DFT results

r2SCAN predicts that V4CaO11 [Cmcm] (window: 120 400) has a position of the strongest Raman peak between 120 and 400 cm⁻¹ of 166 1/cm, an absolute Raman efficiency of the dominant line in the 120–400 cm⁻¹ window of 634.2 10⁻⁹ per cm and steradian, a total Raman dS/dΩ (non-LO modes, 120–400 cm⁻¹) of 1403.2 10⁻⁹ per cm and steradian, a peak area of the strongest Raman mode in the 120–400 cm⁻¹ region normalized to the area of the entire spectrum of 23 % and a highest Γ-point phonon frequency without LO–TO splitting of 1077 1/cm.
r²SCAN+rVV10 gives PbReO4F [P-1] (window: 120 400) a position of the strongest Raman peak between 120 and 400 cm⁻¹ of 342 1/cm, an absolute Raman efficiency of the dominant line in the 120–400 cm⁻¹ window of 85.4 10⁻⁹ per cm and steradian, a total Raman dS/dΩ (non-LO modes, 120–400 cm⁻¹) of 535.3 10⁻⁹ per cm and steradian, a peak area of the strongest Raman mode in the 120–400 cm⁻¹ region normalized to the area of the entire spectrum of 5 % and a highest Γ-point phonon frequency without LO–TO splitting of 1014 1/cm.
r2SCAN predicts that Rb2Mo3O10 [C2/c] (window: 120 400) has a position of the strongest Raman peak between 120 and 400 cm⁻¹ of 222 1/cm, an absolute Raman efficiency of the dominant line in the 120–400 cm⁻¹ window of 49.9 10⁻⁹ per cm and steradian, a total Raman dS/dΩ (non-LO modes, 120–400 cm⁻¹) of 299.9 10⁻⁹ per cm and steradian, a peak area of the strongest Raman mode in the 120–400 cm⁻¹ region normalized to the area of the entire spectrum of 6 % and a highest Γ-point phonon frequency without LO–TO splitting of 985 1/cm.
r2SCAN gives Y4Zr3O12 [P-1] (remark: with a line 97% as strong at 369 cm⁻¹) a position of the strongest Raman peak between 120 and 400 cm⁻¹ of 389 1/cm.
r2SCAN predicts that Ta2SmLaO8 [C2] (remark: with a line 81% as strong at 319 cm⁻¹) has a position of the strongest Raman peak between 120 and 400 cm⁻¹ of 339 1/cm.